## bare AlN(10-10), etch step *NH2 + *NH → *N + NH3(g) (NH3 forming from NH2 and a neighbouring NH; once the site has reacted with 3 HBr), 0.93 nm² cell
r2SCAN+rVV10 results
N-H distance at the transition state (a bond that the reaction forms): 1.28 Å
scissile N–H bond length in the transition structure: 1.57 Å
N-Al bond length at the saddle point, shorter of two broken bonds: 1.99 Å
N-Al distance at the TS (longer of the two bonds cleaved): 2.29 Å
TS imaginary frequency (lower bound): 1274 cm⁻¹

## amorphous Si3N4 with 4.3 F and 4.3 NH per nm², etch step H(g) → H (on the site's neighbour N), with none of the surface's bonds parted (the first reaction of H• near the Si-N back bond (to *NH) of (*N)2(*NH)SiF), near the site: one N that starts bonded to H at 1.01, Si at 1.69 and Si at 1.71 Å, 1.16 nm² cell
r2SCAN+rVV10 results
remark: one patch of a glass that a learned potential made; one site of one small amorphous model; the surface is metastable, as it has a lower form
N-H distance at the transition state (a bond that the reaction forms): 1.40 Å
TS imaginary frequency (lower bound): 1617 cm⁻¹

## α-cristobalite SiO2(101) with 4.9 single silanols per nm², reaction O-AlMeCl* + NH2 → O-AlCl(CH2)* + NH3 (hydrogen abstraction by a radical; following O-H* + AlMe2Cl → O-AlMeCl* + CH4; the grafted Al is bonded to one O and one OH of the surface), 1.63 nm² cell
r2SCAN+rVV10 results
saddle-point distance R(N···H) of the bond formed in the reaction: 1.35 Å
TS bond length of the scissile C-H bond: 1.27 Å
TS imaginary frequency (lower bound): 1244 cm⁻¹